First-principles data

Q: What does transition-state theory with Eckart tunneling on PW6B95-D3(BJ)//ωB97X-D3(BJ) give for the protonolysis reaction MoOCl3I(g) + HI(g) → MoOCl2I2(g) + HCl(g) (remark: the same calculation in ωB97M-V missed its lab check on rates)?
A: The log10 of the rate constant in cm³ molecule⁻¹ s⁻¹ (100 °C, high-pressure limit) is -19.8, the log10 of the rate constant in cm³ molecule⁻¹ s⁻¹ (200 °C, high-pressure limit) is -18.6, the log10 of the rate constant in cm³ molecule⁻¹ s⁻¹ (300 °C, high-pressure limit) is -17.7 and the log10 of the rate constant in cm³ molecule⁻¹ s⁻¹ (400 °C, high-pressure limit) is -17.1.

Task: estimate the r2SCAN result for the (S_N–v_Ga) defect complex in wurtzite GaN (P6_3mc, hexagonal) (total magnetic moment 3 μB for q = +1 and 2 μB for q = 0, metastable configuration at q = 0) (remark: the spin is unsure; such energies were too low in their lab check).
Answer: vertical emission energy if radiative (electron capture at charge +1) 1.35 eV, vertical photoionization energy (electron release from charge 0) 2.18 eV, vertical emission energy if radiative (hole capture at charge 0) 0.18 eV and vertical photoionization energy (hole release from charge +1) 1.02 eV